DFT results

Rb2SrWO5 (space group Cmcm)
functional: PBEsol
theoretical density: 5.46 g cm⁻³

CuCrF6 (space group P2/c)
functional: PBE+U
maximum local moment m_max: 2.18 μB
magnetization: 0.00 T
E(lowest non-FM order) − E(FM): -146 meV per magnetic atom

TiTaO4 (space group Cmmm)
functional: r2SCAN+rVV10
E_form: -3.2 eV/atom

SrBi2Te2S2 (space group R-3m)
functional: r2SCAN+rVV10
theoretical density: 6.35 g cm⁻³
decomposition energy (negative if stable): 18 meV atom⁻¹
energy of cohesion: 3.51 eV/atom

ordered Cs0.5Na0.5O (space group Pmmn)
functional: r2SCAN
E_form: -1.1 eV/atom

TlCoO2 (space group I-42d)
functional: HSE06
bandgap calculated with the HSE06 hybrid functional: 1.94 eV

CsTiI3 (space group P6_3/mmc), bands: r2scan
functional: r2SCAN
bandwidth W of the frontier d states: 3.09 eV
dominant hopping parameter t for the frontier d bands: 0.518 eV
spread in frontier d-orbital energies εd: 1.26 eV

arsenenic acid (space group Cc)
functional: r2SCAN+rVV10
computed smallest direct gap: 4.01 eV

K2FeO3 (space group C2/c)
functional: r2SCAN+U
cell volume per atom: 15 Å³ per atom

ZnMn3CrS5 (space group C2)
functional: r2SCAN
computed band gap: 0.6 eV

Sr2MnAs2 (space group Ibam)
functional: r2SCAN+rVV10
E_form: -1.2 eV/atom

NiVF6 (space group R-3)
functional: HSE06
computed band gap: 3.3 eV

MgCrSiO4 (space group Imma)
functional: r2SCAN+rVV10
magnetic moment: 0.0 μB per atom

Y2MnCo3 (space group R-3m)
functional: r2SCAN
magnetic moment: 1.1 μB per atom

LiFeO2 (space group P4/mmm)
functional: r2SCAN+U
computed smallest direct gap: 1.63 eV

V3O7 (space group P21/m)
functional: r2SCAN+rVV10
B0: 54 GPa

CuSi2O5 (space group Ama2)
functional: r2SCAN+D4
theoretical density: 2.86 g cm⁻³

Sr2YBiO6 (space group P2_1/c)
functional: PBE
theoretical density: 6.20 g cm⁻³
decomposition energy (negative if stable): -48 meV atom⁻¹
energy of cohesion: 5.29 eV/atom

BeB (space group R-3m)
functional: PBE
magnetic moment: 0.0 μB per atom

(C3H3N3)2(I2) (space group C2/m)
functional: r2SCAN+D4
cell volume per atom: 15 Å³ per atom

TaAu2 (space group Immm)
functional: r2SCAN
B0: 208 GPa

manganous iodide (space group I-42d)
functional: r2SCAN+U+rVV10
largest altermagnetic splitting between spin-up and spin-down bands: 0.24 eV
E(lowest non-altermagnetic order) − E(lowest altermagnetic order): 7.7 meV per magnetic atom

LiZnHB2O5 (space group P1)
functional: HSE06
computed band gap: 6.0 eV

mcbirneyite (copper(II) orthovanadate)
functional: r2SCAN
magnetic moment: 0.0 μB per atom